DFT results

| Crystal | Symmetry | Method | Total magnetic moment per atom [μ_B/atom] |
|---|---|---|---|
| Sb2O3 (diantimony trioxide) | P-3c1, trigonal | r²SCAN+rVV10 | 0.00 |
| Sr2PtGa | R3m | r2SCAN meta-GGA | 0.00 |